compound	symmetry	method	calculated G₀W₀ quasiparticle gap (excitonic effects neglected) [eV]
ZnGa₂O₄ spinel	-	G0W0@r2SCAN, before the exciton	4.96
ordered Mg₀.₈Zn₀.₂O	I4/m, tetragonal	G0W0@r2SCAN, before the exciton	6.26
ordered TlSe₀.₅S₀.₅	Fmmm, orthorhombic	G0W0@r2SCAN, before the exciton	0.94
Mg3NF3	Pm-3m	G0W0@r2SCAN, before the exciton	7.11
BaSb₂B₂O₇	R32, rhombohedral	G0W0@r2SCAN, before the exciton	4.47
Al2MoO6	P42/mnm	G0W0@r2SCAN, before the exciton	2.49
Mg2TeO5	C2/c	G0W0@r2SCAN, before the exciton	5.60
α-NaFeO2-type SrHfN₂	R-3m, rhombohedral	G0W0@r2SCAN, before the exciton	1.16
TlGaSe₂	I4/mcm, tetragonal	G0W0@r2SCAN, before the exciton	1.46
ordered Sn₀.₅Ge₀.₅O₂	P2₁/c, monoclinic	G0W0@r2SCAN, before the exciton	3.59
Pb₅ZrTi₄O₁₅	Cmm2, orthorhombic	G0W0@r2SCAN, before the exciton	3.85
cubic LaAlO₃	-	G0W0@r2SCAN, before the exciton	5.32
CsAlO₂	Fd-3m, cubic	G0W0@r2SCAN, before the exciton	7.41
CaSiTeO₆	P312, trigonal	G0W0@r2SCAN, before the exciton	6.60
rhombohedral LaOF	-	G0W0@r2SCAN, before the exciton	7.10
Cs₂GaF₅	P4/mmm, tetragonal	G0W0@r2SCAN, before the exciton	9.99
Zn₂SiS₄	I-42m, tetragonal	G0W0@r2SCAN, before the exciton	4.61
CdCN2	R-3m	G0W0@r2SCAN, before the exciton	4.14
tetragonal scheelite BiVO₄	-	G0W0@r2SCAN, before the exciton	3.50
clinopyroxene CaZnGe₂O₆	-	G0W0@r2SCAN, before the exciton	5.39
Mg₃TeO₆	R3, rhombohedral	G0W0@r2SCAN, before the exciton	6.32
GaOF	Pmn2₁, orthorhombic	G0W0@r2SCAN, before the exciton	5.26
Hf₃SnO₈	P1, triclinic	G0W0@r2SCAN, before the exciton	5.80
Sr₃Al₂O₆	I4/mmm, tetragonal	G0W0@r2SCAN, before the exciton	4.54
alpha-SeO₂	-	G0W0@r2SCAN, before the exciton	5.82
ordered GeSe₀.₅S₀.₅	P2₁/m, monoclinic	G0W0@r2SCAN, before the exciton	1.72
Sr₄CdO₅	I4/m, tetragonal	G0W0@r2SCAN, before the exciton	4.11
La₃YO₆	R-3, rhombohedral	G0W0@r2SCAN, before the exciton	6.16
C₆H₈N₄S	C2/c, monoclinic	G0W0@r2SCAN, before the exciton	5.16
Sr₄Sn₄O₁₁	P1, triclinic	G0W0@r2SCAN, before the exciton	2.49
BaCaSi	Pnma, orthorhombic	G0W0@r2SCAN, before the exciton	0.73
ordered In₁.₅Ga₀.₅O₃	R-3, rhombohedral	G0W0@r2SCAN, before the exciton	3.30